Computed values

reaction Mo((CH3)3CN)2(N(CH3)2)2* → Mo((CH3)3CN)2(N(CH3)2)* + N(CH3)2* on Mo(110) precovered with 4.6 NH per nm², surface cell area 1.75 nm² / RPBE//rev-vdW-DF2 / E_TS relative to the gas-phase reactant: 1.30 eV / TS energy shift, covered minus clean surface, gas-referenced: 1.09 eV
HCOOH* dissociation to HCOO* + H* on CH3C/Rh(111) with 4.0 CH3C species/nm², surface cell area 1.01 nm² / optB88-vdW//rev-vdW-DF2 (remark: the same calculation in rev-vdW-DF2 missed its lab check on clean surfaces' barriers; any barrier to entering the layer is left out) / E_TS relative to the gas-phase reactant: -0.56 eV
the reaction Ru(acac)3* → Ru(acac)2* + acac* on Ru(0001) precovered with 3.8 NH per nm², 1.59 nm² cell, acac: acetylacetonate / RPBE//rev-vdW-DF2 (remark: the barrier may be too high, as the path starts above the reactants' lowest state; any barrier to entering the layer is left out; DFT didn't follow the whole path) / E_TS relative to the gas-phase reactant: 2.78 eV
the reaction H2O* → OH* + H* on Ir(111) precovered with 5.8 O per nm², 1.03 nm² cell / RPBE//rev-vdW-DF2 (remark: any barrier to entering the layer is left out) / E_TS relative to the gas-phase reactant: 0.84 eV
reaction Si3H8* → SiH3SiH2* + SiH3* on Si-terminated tetragonal MoSi2(112) precovered with 16.9 Si per nm², surface cell area 1.24 nm² / optB88-vdW//rev-vdW-DF2 (remark: the same calculation in rev-vdW-DF2 missed its lab check on clean surfaces' barriers; the layer has a lower arrangement that the search missed; the surface itself rearranges; counts from the reactant's rearranged layer) / E_TS relative to the gas-phase reactant: 0.12 eV / TS energy shift, covered minus clean surface, gas-referenced: 0.13 eV